Computed values

We ran r²SCANh on cubic RbCd26S26F (space group Fm-3m) and found that its crystal density is 5.83 g cm⁻³ and its energy relative to competing phases is 127 meV per atom.

We ran r2SCAN meta-GGA on trigonal Pd25Ge9 (space group P-3) and found that its crystal density is 10.88 g cm⁻³, its energy relative to competing phases is 15 meV per atom, its cohesive energy (E_coh) is 4.48 eV per atom and its density of states at the Fermi energy is 0.38 per eV per atom.

When trigonal Se4S (space group P3221) is calculated with r2SCAN meta-GGA, the crystal density is 4.00 g cm⁻³, the energy relative to competing phases is 22 meV per atom and the cohesive energy (E_coh) is 2.59 eV per atom.

When hexagonal NaPt3AgB (space group P6/mmm) is calculated with r2SCAN meta-GGA, the crystal density is 12.26 g cm⁻³, the energy relative to competing phases is 48 meV per atom, the cohesive energy (E_coh) is 4.89 eV per atom and the density of states at the Fermi energy is 0.25 per eV per atom.

When ThFe4P2 (space group P42/mnm) is calculated with r2SCAN meta-GGA, the crystal density is 8.47 g cm⁻³, the energy relative to competing phases is 58 meV per atom, the cohesive energy (E_coh) is 5.07 eV per atom and the density of states at the Fermi energy is 0.44 per eV per atom.

When langasite-type lanthanum gallogermanate is calculated with r2SCAN meta-GGA, the crystal density is 5.91 g cm⁻³, the energy relative to competing phases is 1 meV per atom and the cohesive energy (E_coh) is 5.64 eV per atom.

When Li2BeZnGa2As4 (space group P-4m2) is calculated with r²SCAN+rVV10, the crystal density is 4.82 g cm⁻³ and the cohesive energy (E_coh) is 3.20 eV per atom.

We ran r²SCAN+U on PtTiCl6 (space group Fdd2) and found that its crystal density is 3.25 g cm⁻³ and its energy relative to competing phases is 43 meV per atom.

We ran r2SCAN meta-GGA on tetragonal ZrGaAlGe (space group I-4m2) and found that its crystal density is 6.28 g cm⁻³, its energy relative to competing phases is 70 meV per atom, its cohesive energy (E_coh) is 4.45 eV per atom and its density of states at the Fermi energy is 0.43 per eV per atom.

When orthorhombic HfSn2O6 (space group Pmma) is calculated with r2SCAN meta-GGA, the crystal density is 7.71 g cm⁻³, the energy relative to competing phases is 16 meV per atom and the cohesive energy (E_coh) is 5.82 eV per atom.

We ran r2SCAN meta-GGA on gamma′-vanadium(V) oxide (space group Pnma) and found that its crystal density is 3.28 g cm⁻³ and its cohesive energy (E_coh) is 5.81 eV per atom. As measured, V2O5 (Pmmn) has a density of 3.357 g/cm³ and a cohesive energy of 5.56 eV per atom.

We ran r2SCAN meta-GGA on Ac8Rh3Pd21 (space group P4/mmm) and found that its crystal density is 11.56 g cm⁻³, its energy relative to competing phases is 55 meV per atom, its cohesive energy (E_coh) is 4.74 eV per atom and its density of states at the Fermi energy is 0.44 per eV per atom.

We ran r2SCAN meta-GGA on tetragonal ordered Mg0.8Hg0.2S (space group I-4) and found that its crystal density is 3.27 g cm⁻³, its energy relative to competing phases is 32 meV per atom and its cohesive energy (E_coh) is 3.56 eV per atom.

When cubic Pt3Cu4Be16Ge (space group P-43m) is calculated with r2SCAN meta-GGA, the crystal density is 7.74 g cm⁻³, the energy relative to competing phases is 49 meV per atom, the cohesive energy (E_coh) is 4.38 eV per atom and the density of states at the Fermi energy is 0.13 per eV per atom.

We ran r2SCAN meta-GGA on monoclinic Ni3RhPt2 (space group P2/m) and found that its crystal density is 14.30 g cm⁻³, its energy relative to competing phases is 26 meV per atom, its cohesive energy (E_coh) is 5.20 eV per atom and its density of states at the Fermi energy is 0.94 per eV per atom.

When orthorhombic Hf4C3O (space group Cmmm) is calculated with r2SCAN meta-GGA, the crystal density is 12.94 g cm⁻³, the energy relative to competing phases is 25 meV per atom, the cohesive energy (E_coh) is 7.98 eV per atom and the density of states at the Fermi energy is 0.20 per eV per atom.